Simulation summary

| Formula | Space group | Case | Theory | Remark | Result |
|---|---|---|---|---|---|
| 4H-silicon carbide | P6<sub>3</sub>mc, #186 | (Cl<sub>C</sub>–P<sub>C</sub>) defect complex, 4H polytype, charge -1, spin 1/2, on the hexagonal site of C and the quasi-cubic site of C, about C1 symmetry, nucleus: C with 4 Si at 1.87 to 1.89 Å, 4.42 Å from the atom with the most spin | r²SCAN on HSE06 geometries | probably depends on the cell's size; in a test radical the isotropic part was over 25% off the all-electron value | isotropic ¹³C hyperfine coupling constant 22.2 MHz; b(¹³C) (where A∥ = a + 2b) 1.40 MHz |
| diamond (carbon) | - | Zn<sub>C</sub>, charge 0, spin 1, about C2v symmetry, nucleus: C with 4 C at 1.54 to 1.55 Å, 2.53 Å from the atom with the most spin, mean of 2 alike | HSE06 hybrid DFT | - | isotropic ¹³C hyperfine coupling constant 3.31 MHz; b(¹³C) (where A∥ = a + 2b) -0.54 MHz; spin-up minus spin-down electron count in the atom's Voronoi cell 0.011 electrons; s-projected spin magnetization within the atom's PAW sphere 0.001 electrons; integrated p spin density inside the atomic PAW sphere 0.008 electrons |